Calculated properties

harmonic transition-state theory on rev-vdW-DF2 gives the reaction MoH2Cp2* → MoH2(Cp)* + (Cp)* on Mo(110) precovered with 6.8 O per nm² (1.75 nm² cell) (remark: this method missed its lab check on clean surfaces' barriers; an adsorbate's ring lies on the surface, and has nearly left its metal; may be too fast, as any rise to the separated fragments isn't counted) a log10 k_f(200 °C) in s⁻¹ of 9.9, a log10 k_f(300 °C) in s⁻¹ of 10.5 and a log10 k_f(400 °C) in s⁻¹ of 10.9. harmonic transition-state theory on r²SCAN+rVV10//rev-vdW-DF2 predicts that the reaction Ir(CH2CHCHCH2)(Cp)* + O* → Ir(Cp)* + CH2CHCHCH2O* on Ir(211) precovered with 7.7 O per nm² (periodic surface cell of 1.82 square nanometres) (remark: the same calculation in rev-vdW-DF2 missed its lab check on clean surfaces' barriers; the barrier may be too high, as the path starts above the reactants' lowest state; the barrier may be too low, as DFT didn't follow the whole path; DFT didn't follow the whole path; may be too fast, as any rise to the separated fragments isn't counted) has a lg(k_f/s⁻¹) at 200 °C, site-normalised, unit coverages of -7.8, a lg(k_f/s⁻¹) at 300 °C, site-normalised, unit coverages of -4.0 and a lg(k_f/s⁻¹) at 400 °C, site-normalised, unit coverages of -1.3. harmonic transition-state theory on rev-vdW-DF2 gives HCOOH* → COOH* + H* on acac-precovered Rh(111) (1.3 acac/nm²) (1.57 nm² cell, acac: acetylacetonate) (remark: this method missed its lab check on clean surfaces' barriers) a log10 k_f(200 °C) in s⁻¹ of 8.3, a log10 k_f(300 °C) in s⁻¹ of 9.0, a log10 k_f(400 °C) in s⁻¹ of 9.6 and a 300 °C reverse rate constant per site at unit coverages, log10(k/s⁻¹) of 2.7.